The neutral lithium interstitial in Sn12GeSiO16 (P3m1, #156) (supercell size: 30 atoms, reference: pure elements) was studied in DFT-LDA (remark: doubtful: it includes the strain energy of another functional's geometry), where its E_f equals -0.79 eV.
The neutral lithium interstitial in Sn3Si13 (Cm, #8) (supercell of 32 atoms, under silicon-rich conditions) was studied in r²SCAN+rVV10 (remark: doubtful: it includes the strain energy of another functional's geometry), where its E_f equals 0.16 eV.
Within r²SCAN+D4, a neutral sulfur vacancy (site 4 of 5) in Cd4Hg4S5Te3 (Pm, #6) (supercell size: 32 atoms, reference: pure elements) is found to have an E_f of 1.38 eV.
Within BLYP, a neutral rhodium vacancy in Zr4RhGa (I422, #97) (supercell size: 24 atoms, reference: pure elements) (remark: doubtful: it includes the strain energy of another functional's geometry) is found to have an E_f of 2.22 eV.
A neutral S interstitial in SrAc2S2H4 (I4/mmm) (45-atom cell, from the pure elements) was studied in DFT (PBEsol), where its E_f equals -1.46 eV.
Within DFT (PBEsol), a neutral Sr vacancy in Sr3Ir4Sn4 (I-42m) (33-atom cell, from the pure elements) is found to have an E_f of 2.45 eV.
Within r²SCAN+D4, a neutral sulfur vacancy (next to 1 Cd and 3 Zn) in CdZn2S2Te (P3m1, #156) (supercell size: 24 atoms, reference: pure elements) is found to have an E_f of 3.55 eV.
Within r²SCAN+SOC, a neutral palladium vacancy in NbPd4 (I4/m, #87) (supercell of 40 atoms, under niobium-rich conditions) (remark: doubtful: it includes the strain energy of another functional's geometry) is found to have an E_f of 1.27 eV.
Within SG4, a neutral Cu vacancy (site 1 of 4) in Mo3Cu4Al4 (Cm) (33-atom cell, from the pure elements) (remark: doubtful: it includes the strain energy of another functional's geometry) is found to have an E_f of 1.64 eV.
Within r²SCAN+SOC, a neutral copper vacancy (site 3 of 4) in PdAgCu4Sn2 (Pm, #6) (supercell size: 32 atoms, reference: pure elements) (remark: doubtful: it includes the strain energy of another functional's geometry) is found to have an E_f of 0.25 eV.
Within SevenNet-0 (machine-learned potential), a neutral vanadium vacancy in NbVAl2 (P4/mmm, #123) (supercell size: 32 atoms, reference: pure elements) is found to have an E_f of 0.71 eV.
A neutral germanium vacancy (site 5 of 5) in SnGe9 (I-4m2, #119) (supercell of 30 atoms, under germanium-rich conditions) was studied in r²SCAN-L (remark: doubtful: it includes the strain energy of another functional's geometry), where its E_f equals 1.66 eV.